A Cu-on-Y antisite in 2H-CuYO2 (at the chemical potential limit most favorable to the defect) was studied in r²SCAN with HSE06 band edges (remark: further charges may be stable), where its E_form (E_F at midgap) equals 0.99 eV.

Within HSE06 hybrid DFT, As substituting for Si neighboring Hf substituting for Si in α-quartz SiO2 [P3_221] is found to have an E_bind (positive if bound) for As_Si⁺¹ + Hf_Si⁰ -> (As_Si–Hf_Si)⁺¹ of 0.21 eV.

Within HSE06 hybrid DFT, Br substituting for S in RbBS3 [P2_1/c] (4e (0.06, 0.7, 0.87)) is found to have a (+1/−1) CTL above the VBM of 1.55 eV and a (+1/−1) CTL below the CBM of 1.92 eV.

Within r²SCAN with HSE06 band edges, C on O's site in BaTi2O5 [Pnma] (site 4c at 0.33 0.25 0.07) (remark: further charges may be stable) is found to have a (−1/−2) CTL above the VBM of 3.18 eV and a (−1/−2) CTL below the CBM of 1.35 eV.